DFT results

Calculations on Mo incorporated on the Zr sublattice (MoZr) in LaZrN2 in R-3m (1/7 substitution) with PBEsol yield an electronic density of states near the Fermi level (within about 0.4 eV) of 0.292 states/eV per atom.
Calculations on Ba4Cu8Te3Se5 in Pm with PBEsol yield a volumetric mass density of 6.823 g/cc, a ⟨d_NN⟩ of 2.614 Å, a lattice parameter a of 9.612 Å, a cell length b of 4.248 Å, a lattice constant c of 10.94 Å and a β (conventional cell) of 90.35 degrees.